Calculated properties

According to MACE-MPA-0 (machine-learned potential), CaScMg4Cu4 in P-1 has a shear modulus (Hill average) of 16.31 GPa, a Young's modulus (Hill average) of 43.92 GPa, a highest zone-centre vibration of the computed cell of 244.6 cm⁻¹, a Poisson's ratio (Hill average) of 0.346, a longitudinal speed of sound in a polycrystal of 4.401 km/s and a transverse speed of sound in a polycrystal of 2.135 km/s.
At the DFT (r2SCAN) level, the point defect In_Zn in Sr2ZnSb2 in Cmc21, orthorhombic (1/6 substitution) shows a lattice constant a of 4.743 Å, a lattice constant b of 17.52 Å, a lattice constant c of 7.902 Å, a mean distance from the doped site to its 4 nearest neighbours of 2.956 Å and a change in volume per atom of 1.422 %.
At the DFT (r2SCAN) level, the (001) surface of EuPtGe in P213 (9.7 Å film) shows a density of states within about 0.2 eV of the Fermi level of 1.460 states/eV per atom, a spin polarisation near the Fermi level of 65.80 % and a largest spin moment on one atom of 6.890 μB.
At the DFT-PBEsol level, a (110)-oriented surface of Ti5Co4Cu in P4/mmm, tetragonal (slab thickness = 6.2 Å) shows a surface energy of 1.98 J/m².
According to DFT (LDA), the (111) surface of V in Im-3m (16.2 Å film) (remark: doubtful: it includes the strain energy of another functional's geometry) has a surface energy of 2.92 J/m². Experiment gives V (bcc, Im-3m) a mean surface energy of 2.5 J/m².
According to DFT (r2SCAN), ordered BaPbHf0.5Zr1.5O6 in P-4m2, tetragonal has a mean electron mass of 0.39 electron masses.
According to DFT-PBEsol, the point defect Sn_Zn in Ni9ZnSb2 in P4/mmm, tetragonal (1/4 substitution) has a substitution energy of -0.32 eV.
At the DFT-PBEsol level, the neutral point defect V_Sn in HfSn2SiO8 in Immm, orthorhombic (24-atom supercell) (remark: doubtful: the moment doesn't fit the electron count, so bands are partly filled on this k-mesh) shows a net spin moment of the cell of 2.462 μB and a largest spin moment on one atom of 0.416 μB.
According to hybrid DFT (HSE06), a (110)-oriented surface of distrontium stannate in Cmce, orthorhombic (slab thickness = 13.0 Å) has a surface energy of 1.15 J/m².
According to PET-OMat-S (machine-learned potential), La2Ni3 in Cmce, orthorhombic has an energy of formation of -0.33 eV per atom.
According to PET-OMat-S (machine-learned potential), Co4AgSe8 in F-43m, cubic has a lowest optical phonon at the zone centre (negative if imaginary) of 80.12 cm⁻¹.
At the DFT-PBEsol level, a (110)-oriented surface of MgCo5Ga4 in P4/mmm, tetragonal (slab thickness = 8.1 Å) shows a density of states within about 0.2 eV of the Fermi level of 1.062 states/eV per atom, a spin polarisation near the Fermi level of -49.15 % and a largest spin moment on one atom of 0.785 μB.